Crystal; Space group; System; Theory; Remark; γ_surf [J m-2]
Ti3PN; Cmcm; (110) surface, 12.1 Å film; BEEF-vdW; doubtful: it includes the strain energy of another functional's geometry; 2.31
HfTi2N2; Immm; (100) surface, 9.3 Å film; GGA-PBEsol; -; 3.10
Ti8ZnSb2; No. 12; (001)-oriented surface, 6.4 Å thick layer; GGA-PBEsol; -; 1.62
BaSr; No. 141; (110)-oriented surface, 10.1 Å thick layer; r²SCAN; -; 0.36
Mg4ZrZn5; No. 123; (110)-oriented surface, 9.1 Å thick layer; PET-OMat-S (machine-learned potential); -; 0.79
SrPtWO6; P312; (11-20) surface, 7.9 Å film; PET-OMAD-S (machine-learned potential); -; 1.14
CoPt2Ni2Si4; No. 156; (11-20)-oriented surface, 3.9 Å thick layer; vdW-DF2; doubtful: it includes the strain energy of another functional's geometry; 0.96
Pt2Ni; No. 139; (001)-oriented surface, 16.5 Å thick layer; GGA-PBEsol; -; 2.05
Ba4SrAu; No. 11; (010)-oriented surface, 16.7 Å thick layer; r2SCAN+D3(BJ)-ATM; -; 0.38
VPd2Au; No. 160; (11-20)-oriented surface, 5.5 Å thick layer; r²SCAN; doubtful; 1.51
Sc4CS3; I4/mmm; (100) surface, 12.6 Å film; r2SCAN+D3(BJ); doubtful: it includes the strain energy of another functional's geometry; 0.96
MnFe3PtPd; No. 25; (110)-oriented surface, 4.3 Å thick layer; r²SCAN; -; 1.77
Mg5LaY2; No. 139; (100)-oriented surface, 5.3 Å thick layer; HISS; doubtful: it includes the strain energy of another functional's geometry; 0.93
Pd4Au3Sn2; C2/m; (010) surface, 8.3 Å film; HISS; doubtful: it includes the strain energy of another functional's geometry; 1.15
V2RhC; No. 194; (11-20)-oriented surface, 5.7 Å thick layer; PET-OMat-S (machine-learned potential); -; 2.80
SrCa5Zn4; No. 123; (110)-oriented surface, 10.4 Å thick layer; HSE06; doubtful: it includes the strain energy of another functional's geometry; 0.55
Ni5Cu; No. 123; (110)-oriented surface, 5.2 Å thick layer; MEAM (force field); -; 1.81
Zr2TiCu; No. 123; (110)-oriented surface, 10.8 Å thick layer; GGA-PBEsol; -; 1.83
MgAgCu2; No. 119; (100)-oriented surface, 3.8 Å thick layer; LDA; doubtful: it includes the strain energy of another functional's geometry; 1.32
Y2NiAl4Si2; No. 139; (001)-oriented surface, 9.5 Å thick layer; GGA-PBEsol; -; 1.28
ZnAlAsSe; No. 160; (11-20)-oriented surface, 6.0 Å thick layer; HSE12s; doubtful: it includes the strain energy of another functional's geometry; 0.66
LaGaAl3; No. 107; (100)-oriented surface, 8.5 Å thick layer; HSE06; doubtful: it includes the strain energy of another functional's geometry; 0.94
LiInSe2; No. 166; (11-20)-oriented surface, 11.7 Å thick layer; GGA-PBEsol; -; 0.48
ZnMoO4; No. 13; (110)-oriented surface, 10.8 Å thick layer; HSE06; -; 0.43